Calculated properties

Formula  Space group  Case  Functional  Remark  Result
amorphous oxide of In and Zn in the atomic ratio 1:3  -  In atom (bonded to 4 O; to 5 O without the defect; 1.93 Å from the defect) at an O vacancy (charge 0; the missing O was bonded to 2 In and 1 Zn; nearest metals Zn at 1.2 Å, In at 1.9 Å, In at 2.1 Å, Zn at 3.2 Å and Zn at 3.4 Å)  r²SCAN  not checked against measurements; a learned potential made the glass; with the core hole its sign may differ  initial-state In 1s binding-energy shift (relative to its element's mean in the defect-free film) 0.64 eV; initial-state In 1s binding-energy shift (relative to the same atom without the defect) 0.64 eV
gas-phase dissociative ionization e⁻ + MgCp(OSiMe3) → MgCp + OSiMe3⁺ (rearranged) + 2 e⁻  -  -  ωB97M-V//ωB97X-D3(BJ)  not checked against measurements  thermochemical threshold energy at 0 K 11.00 eV
reaction Al(acac)(CH3)* → Al(acac)* + CH3* on Al/Ru-terminated RuAl(110)  -  acac: acetylacetonate  harmonic transition-state theory on rev-vdW-DF2  this method missed its lab check on barriers  log10 of the forward rate constant in s⁻¹ (200 °C) 8.4; log10 of the forward rate constant in s⁻¹ (300 °C) 9.5; log10 of the forward rate constant in s⁻¹ (400 °C) 10.4; log10 of the backward rate constant in s⁻¹ (300 °C, per site at unit coverages) 12.0
(CH$_{3}$)$_{3}$CN dissociation step Mo((CH$_{3}$)$_{3}$CN)2(N(CH$_{3}$)$_{2}$)2* → Mo((CH$_{3}$)$_{3}$CN)(N(CH$_{3}$)$_{2}$)2* + (CH$_{3}$)$_{3}$CN* on Mo(110), CO precoverage 4.6 nm⁻²  -  A = 1.75 nm²  harmonic transition-state theory on r2SCAN+rVV10//rev-vdW-DF2  the same calculation in rev-vdW-DF2 missed its lab check on clean surfaces' barriers; any barrier to entering the layer is left out; may be too fast, as any rise to the separated fragments isn't counted  log10 of the reaction probability per collision from the gas (300 °C, if the layer doesn't block it) 0.0
amorphous oxide of In and Zn in the atomic ratio 2:1  -  O atom (bonded to 2 In and 1 Zn; to 3 In and 1 Zn without the defect; 2.78 Å from the defect) at an O vacancy (charge +2; the missing O was bonded to 1 In and 3 Zn; nearest metals Zn at 1.8 Å, Zn at 2.0 Å, In at 2.7 Å, Zn at 2.7 Å and In at 3.3 Å)  HSE06 on r2SCAN geometries  such values missed their lab check; a learned potential made the glass  quadrupole coupling C_Q of ¹⁷O -2.60 MHz
CH$_{3}$CH(CH$_{3}$)OH on Ru(0001) precovered with C(CH2)3 (trimethylenemethane) at 2.9 per nm²  -  1.02 nm² cell, tmm: trimethylenemethane  optB88-vdW//rev-vdW-DF2  the same calculation in rev-vdW-DF2 missed its lab check on clean surfaces; it binds differently on the clean surface  change in adsorption energy from the clean surface (positive if weaker) 0.51 eV
initially clean Ge(100)-p(2×2) (asymmetric dimers) with 4.7 Cl/nm² added  -  recoil ejection of Cl from the surface, primary knock-on atom Cl in the topmost position, 1 Cl–Ge bond to the slab, directed along the normal toward vacuum, 1.28 nm² cell, 0 K  r2SCAN molecular dynamics  this method missed its lab check on differences between elements' cohesive energies  threshold recoil energy 3.97 eV; ratio of the threshold recoil energy to the frozen-atom removal energy 1.12
a single Hf adatom at an A step (with a square microfacet) of Os(0001)  -  -  r2SCAN+rVV10  this method missed its lab check on barriers  hopping barrier on the upper terrace 0.416 eV; hopping barrier along the step's foot 0.816 eV; Ehrlich-Schwoebel barrier by a hop (descent saddle less terrace saddle) 0.742 eV; Ehrlich-Schwoebel barrier by exchange (descent saddle less terrace saddle) 0.893 eV
rutile SnO$_{2}$  #136  C replacing O (C$_{O}$), charge +3, spin 1/2, about C1 symmetry, nucleus: O with 1 C at 1.38 Å and 2 Sn at 2.25 to 2.29 Å, 1.38 Å from the atom with the most spin  DD-PBE0 on HSE06 geometries  this charge is never the stable one; a lower, rearranged state exists  isotropic ¹⁷O hyperfine coupling a -3.91 MHz; axial ¹⁷O hyperfine coupling b (A∥ = a + 2b) -8.42 MHz; quadrupole coupling eQVzz/h of ¹⁷O -7.78 MHz; net spin on the atom (in its Voronoi cell) 0.048 electrons
initially clean Al(110) surface with F at a coverage of 13.3 × 10¹⁴ cm⁻²  -  recoil ejection of AlF from the surface, outward-normal kick to the whole AlF group incl. shared ligands, 1 Al-Al, 5 Al-F and 1 F-Al bonds to the surface, Al 2.37 Å below the highest atom, 0.90 nm² cell, 0 K  PBEsol on r2SCAN geometries  the same calculation in r2SCAN missed its lab check on differences between elements' cohesive energies  frozen-atom removal energy (to take neutral AlF far away with every atom frozen) 7.54 eV
orthorhombic (Pca2_1) Hf$_{0.5}$Zr$_{0.5}$O$_{2}$(111) ferroelectric capacitor with Ru(0001) electrodes at zero bias  -  6 cation planes thick, ordered alloy, hcp Ru strained to fit the film, abrupt single-domain model, polarization counted from cubic fluorite, with Mg in place of all the outermost cations and 1 O removed for each outermost cation at its top interface, at the bottom electrode  PBEsol with a finer k-mesh on r2SCAN+rVV10 geometries  the same calculation in r2SCAN+rVV10 missed its lab check; includes any change in the interface's bonding  change in the electron barrier on polarization switching (pointing away from the electrode minus toward it) -0.22 eV
zinc-blende AlAs  F-43m  Ti on Al's site, in its lowest form at each charge  DD-r2SCAN  not checked against measurements  transition level above valence band (0/-1) 1.77 eV; pressure coefficient of the transition level's height above the valence band (0/-1) 22 meV/GPa; pressure coefficient of the transition level's depth below the conduction band (0/-1) -40 meV/GPa
H-saturated diamond(111) with a single H bonded to each surface C atom  -  ordered monolayer of the alkyne C10H18 (C-H* + R-C≡CH → C-CH=CHR*, R = octyl), molecules packed at 4.56 per nm², 1 to a cell  optB88-vdW on rev-vdW-DF2 geometries  not checked against measurements  reaction energy per molecule (from the uncoated surface and the gas, negative if favourable) -2.10 eV
HfO$_{2}$ on InGaZn$_{4}$O$_{7}$ (both amorphous)  -  O atom (bonded to 1 Ga at 1.88 Å, 1 In at 2.13 Å and 1 Hf at 2.15 Å; bonded to the added Hf; 3.3 Å into the amorphous InGaZn4O7 from the interface) at Hf on Zn's site with added H (charge +3; 3.5 Å into the amorphous InGaZn4O7 from the interface) in a stack  PBEsol ΔSCF on HSE06 geometries  atoms' shifts narrowly missed their lab check; one small model of the interface; includes a wider rearrangement of the stack  core-level O 1s binding-energy shift (relative to the same atom without the defect) 0.40 eV; initial-state part of the O 1s shift (relative to the same atom without the defect) 0.40 eV; final-state (screening) part of the O 1s shift (relative to the same atom without the defect) 0.00 eV
InGaZnO$_{4}$ in the amorphous state  -  O atom (bonded to 1 Ga and 3 Zn; 3.92 Å from the defect) at interstitial H (charge +1; as a hydroxyl; nearest metals Ga at 2.3 Å, In at 2.5 Å, Zn at 2.5 Å, In at 2.8 Å and In at 3.4 Å)  r²SCAN  not checked against measurements; a learned potential made the glass; includes a lasting rearrangement of the glass; without the cell's charged background, about 0.2 eV higher per unit of positive charge; with the core hole its sign may differ  initial-state O 1s binding-energy shift (relative to its element's mean in the defect-free film) 0.02 eV; initial-state O 1s binding-energy shift (relative to the same atom without the defect) 0.07 eV
MgO  Fm-3m  Sc on Mg's site next to a vacancy of Mg, charge +2, spin 3/2, about C2v symmetry, nucleus: Sc with 6 O at 2.05 to 2.17 Å, part of the defect, 3.57 Å from the atom with the most spin  r2SCAN on HSE06 geometries  transition-metal guests' couplings missed their lab check  isotropic ⁴⁵Sc hyperfine coupling a -0.44 MHz; axial ⁴⁵Sc hyperfine coupling b (A∥ = a + 2b) 0.15 MHz
a-In-Ga-Zn-O (In:Ga:Zn = 5:1:6) containing an O_i defect  -  site that relaxes to a peroxide ion in charge state 0, with one O bonded to two Zn at 1.97 and 1.99 Å and the second O to two In at 2.15 and 2.24 Å  HISS  a learned potential made the glass; not checked against measurements, and a related check on crystals missed; a single hole may be bound too weakly; one site in one model; includes a lasting rearrangement of the glass; a lower form of another sort isn't counted  effective correlation energy U -1.74 eV
HF attack on SiF$_{3}$-CH$_{2}$CH$_{2}$SiH$_{3}$ (a cluster representing SiC or SiCO) in water leading to Si–C cleavage  -  3 additional explicit water molecules, 1 M etchant, associative mechanism  DLPNO-CCSD(T)/CBS//B3LYP-D4 plus ωB97M-V/SMD solvation  this method missed its lab check  Gibbs energy barrier at 25 °C (largest rise from the reactants or any minimum reached first) 146.2 kJ/mol; log10 of the Eyring rate per bond in s⁻¹ (25 °C, 1 mol/L of etchant) -12.8
amorphous In-Ga-Zn oxide (In:Ga:Zn = 2:1:3)  -  O atom (bonded to 1 Ga and 2 Zn at 1.79 to 1.96 Å), defect-free, quenched sample 7  r2SCAN with semicore states  such values missed their lab check; a learned potential made the glass  quadrupole coupling C_Q of ¹⁷O 4.67 MHz
CuAl$_{2}$  #140  substrate-free layer, 3.11 nm thick, parallel to the (110) plane, 29 atomic planes, both surfaces truncated at the Al plane 1.35 Å above the next Al plane, ordered array of 4.9 N adatoms per nm² on the upper surface, current in the [001] direction at 300 K, site-projected within atomic spheres  r²SCAN  -  share of the ballistic conductance (layer 24 from the top, Al) 1.7 %; share of the ballistic conductance (layer 25 from the top, Al) 3.2 %; share of the ballistic conductance (layer 26 from the top, Al) 1.3 %; share of the ballistic conductance (layer 27 from the top, Cu) 7.5 %; share of the ballistic conductance (layer 28 from the top, Al) 1.2 %; share of the ballistic conductance (layer 29 from the top, Al) 3.0 %
α-quartz SiO2  P3221  interstitial B, net spin 0 μB at charge -1 and 1 μB at charge -2, in a metastable form at charge -2  HSE06  such values missed their lab check  emission width at 0 K (hole capture at charge -2) 0.60 eV
Si$_{3}$N$_{4}$/GaN (polar faces)  -  Si atom (bonded to 3 N at 1.75 to 1.83 Å and 1 Si at 2.57 Å; 1.3 Å from the defect's centre; 3.3 Å into the amorphous Si3N4 from the interface at the N face (000-1) of GaN) at an N vacancy (charge +1; 4.0 Å into the amorphous Si3N4 from the interface at the N face (000-1) of GaN) in a stack  HSE06 ΔSCF  atoms' shifts narrowly missed their lab check; one small model of the interface; the frozen core made Si's shifts 12% too large in test molecules  core-level Si 2p binding-energy shift (relative to the same atom without the defect) 0.58 eV
F/NH-terminated a-Si$_{3}$N$_{4}$ (4.3 F/nm², 4.3 NH/nm²)  -  etch step (*N)2(*NH)SiF + HF(g) + H2O(g) → (*N)(*NH)SiF2 + *NH + H2O(g) (HF breaking the Si-N back bond (to *N), with H2O as the proton's relay), Si center, neighbors before reaction F (1.59 Å), N (1.69 Å), N (1.80 Å) and N (1.84 Å), scission of the 1.80 Å bond, 1.16 nm² cell  r2SCAN+rVV10  not checked against measurements; one patch of a glass that a learned potential made; one site of one small amorphous model; the surface is metastable, as it has a lower form  co-adsorption energy of both molecules before reaction (negative if bound) -1.24 eV; reaction energy (from the separated reactants to the separated products, at the best site found) -2.29 eV
hydroxylated monoclinic HfO$_{2}$($\bar{1}$11) slab carrying 2.3 bridging and 2.3 terminal OH groups per square nanometer  -  band of the O-H stretch of OH bonded to two Hf (2 modes per cell) at the reacting site before the step O-H* + RuCp2 → O-Ru(C5H5)* + CpH, simulation cell of 1.3 nm²  PBEsol  such values missed their lab check in r2SCAN+rVV10  harmonic wavenumber (intensity-weighted mean) 3636 cm-1
H$_{3}$O⁺-assisted aqueous reaction of H$_{3}$PO$_{4}$ with the low-k SiOCH model cluster Si(OSiH$_{3}$)(CH$_{3}$)$_{2}$-OSiH$_{3}$ that breaks the Si–O bond  -  extra explicit H2O: 3, etchant: 1 mol/L, preassociated, mechanism: associative  ωB97M-V/SMD//B3LYP-D4  this method missed its lab check  Gibbs energy barrier at 25 °C (largest rise from the reactants or any minimum reached first) 80.9 kJ/mol; log10 of the Eyring rate per bond in s⁻¹ (25 °C, 1 mol/L of preassociated etchant) -1.4
4H-SiC  -  Ga-H pair (Ga$_{Si}$–H$_{i}$), 4H polytype, charge -1, spin 1/2, on the quasi-cubic site of Si, about Cs symmetry, nucleus: Si with 4 C at 1.85 to 1.90 Å, 3.9 Å from the atom with the most spin, mean of 2 alike  HSE06  this charge is never the stable one; the isotropic part lacks core polarization  isotropic ²⁹Si hyperfine coupling a -32.8 MHz; axial ²⁹Si hyperfine coupling b (A∥ = a + 2b) -4.03 MHz
clean rutile TiO$_{2}$(110) surface  -  ligand transfer O* + Hhfac → O-H* + hfac*, which hands hfac to a top Ti atom (originally bonded to 5 O), cell area 1.15 nm²  r2SCAN+rVV10  not checked against measurements; sensitive to the slab's thickness  adsorption energy before reaction (negative if bound) -1.32 eV; reaction energy (from the separated reactants to the product) -1.39 eV; reaction energy (from the separated reactants to the product, in the surface's lowest form found) -2.25 eV
the aqueous cleavage of the Zr-O bond of Zr(OH)F2-OZr(OH)3 (a cluster model of ZrO2) by H2O2 (keeping its O-O bond)  -  3 further explicit waters, etchant at 1 mol/L, a path on which the metal first binds the new group  ωB97M-V/C-PCM//B3LYP-D4  this method missed its lab check; the metal has fewer neighbors than in many solids, so may react far more easily than its film; the metal may hold too few waters; ωB97M-V's barriers on metals are below measured ones; forms with a further bridge, which can be much lower, were left out  Gibbs energy barrier at 25 °C (largest rise from the reactants or any minimum reached first) 78.6 kJ/mol; log10 of the Eyring rate per bond in s⁻¹ (25 °C, 1 mol/L of etchant) -1.0
polar orthorhombic (Pca21) ZrO2 with Sr on 6.25% of the cation sites and compensating vacancies on 3.12% of the O sites  -  (001) film at 0% biaxial strain, one quasi-random Zr30Sr2O62 cell, lowest unconstrained path found for polarization reversal in 32 formula units  HSE06 on r2SCAN+rVV10 geometries  not checked against measurements  switching barrier 35.2 meV per formula unit
Si$_{30}$B$_{8}$O$_{72}$ glass (a borosilicate with cation ratio B:Si = 4:15)  -  reaction B-O + HCl → B-Cl + H-O of one molecule with one B-O bond, site-averaged over 3 representative bonds  PBE0-D3(BJ) on r2SCAN+rVV10 geometries  the same calculation in r2SCAN+rVV10 missed its lab check on reaction energies; the glass is a bond-switching model; at some sites the attacked bond doesn't fully break  reaction energy (from the free gas and the empty glass, negative if favourable) 0.57 eV
SiH$_{3}$CH$_{3}$* on Co/Si-terminated CoSi(100) precovered with 3.4 CH$_{2}$CHCH$_{2}$/nm²  -  A = 1.17 nm²  rev-vdW-DF2  the layer rearranges into a higher form than its reference, and a lower one may exist  shortest bond from adsorbate Si to surface Co 2.33 Å; shortest bond from adsorbate H to surface Co 1.49 Å; C-H bond length within the adsorbate 1.10 Å; C-Si bond length within the adsorbate 1.90 Å; longest Si-H bond length within the adsorbate 1.80 Å
the first transition state in the aqueous cleavage of the Si-O bond of Si(CH3)(OH)2-OSiH3 (a cluster model of a low-k organosilicate) by acid hydrolysis with H3O⁺  -  1 further explicit water, etchant at 1 mol/L, associative path; at this point: Si-O forms and H transfer  ωB97M-V/SMD//B3LYP-D4  -  Si-O Wiberg bond order (bond to the leaving group) 0.49; intrinsic atomic orbital charge on the central Si 1.81 e; intrinsic atomic orbital charge on the leaving O -0.85 e; Si-O Wiberg bond order (forming bond) 0.20